1. β-CuB₄O₇: r2SCAN+U, Reuss's bound at 300 K B_Reuss at 300 K at the r2SCAN+U level 206.7 GPa
2. CaV₃O₈ (P-1): r2SCAN+U, Reuss's bound at 300 K B_Reuss at 300 K at the r2SCAN+U level 71.9 GPa
3. MgV₄O₁₀ (P-1): r2SCAN+U, Reuss's bound at 300 K B_Reuss at 300 K at the r2SCAN+U level 67.4 GPa
4. PbNiF6 (R-3): r2SCAN+U, Reuss's bound at 300 K B_Reuss at 300 K at the r2SCAN+U level 21.4 GPa